Simulation summary

MACE-MPA-0 (machine-learned potential) run on AuAsO₄ in I4̄, no. 82 finished: incompressibility = 36 GPa
PBEsol run on NiBaGe₂ in R3̄m, no. 166 finished: incompressibility = 73 GPa
LDA run on PtNiTi₂Ge₂ in P4̄m2, no. 115 finished: incompressibility = 174 GPa
PET-OMAD-S (machine-learned potential) run on Cu₃Ag₇ in P4mm, no. 99 finished: incompressibility = 124 GPa